DFT results

Ge3Si [P3m1] (-1.2% uniaxial strain along [1-100]) was studied in PET-OMAD-S (machine-learned potential), where its E_strain equals 1.110 meV atom⁻¹ and its axial stress under uniaxial loading (tensile positive) equals -1.363 GPa. In2ScYN4 [R-3m, no. 166] (-1.5% [11-20] uniaxial strain) was studied in MACE-MPA-0 (machine-learned potential), where its E_strain equals 2.113 meV atom⁻¹ and its axial stress under uniaxial loading (tensile positive) equals -3.516 GPa. Al4In2N5Sb [P3m1, no. 156] (+1% biaxial strain parallel to (0001)) was studied in rev-vdW-DF2, where its average DOS within approximately ±0.4 eV of the Fermi level equals 0.118 states/eV per atom, its E_strain equals 2.646 meV atom⁻¹ and its avg. in-plane stress (+ = tension) equals 2.924 GPa. Within DFT (PBEsol), AlGa3Zn2O8 [R-3m, no. 166] (-0.75% biaxial strain parallel to (0001)) is found to have a hole effective mass (harmonic mean over directions) of 1.950 m₀, an E_strain of 1.575 meV atom⁻¹ and an avg. in-plane stress (+ = tension) of -3.025 GPa. YSc2N3 [P-3m1, no. 164] was studied in DFT (PBEsol), where its average DOS within approximately ±0.2 eV of the Fermi level equals 0.029 states/eV per atom. Within r2SCAN meta-GGA, NiFe2 [P-3m1, no. 164] is found to have a ρ of 8.194 g/cc, a mean distance to the closest neighbouring atom of 2.504 Å, a lattice constant a of 2.538 Å, a lattice constant c of 6.191 Å and a ⟨dNN⟩ (Fe site, 12-fold coordination) of 2.541 Å. Within DFT (PBE), η-carbide Mn3W3C is found to have a formation energy of -0.07 eV per atom. Within DFT (PBE), SnEuN2 [P3m1, no. 156] (-0.8% biaxial strain parallel to (0001)) (remark: doubtful: the average over energy may be far from the value at the Fermi level itself, and can even change the other way) is found to have an average DOS within approximately ±0.2 eV of the Fermi level of 1.062 states/eV per atom.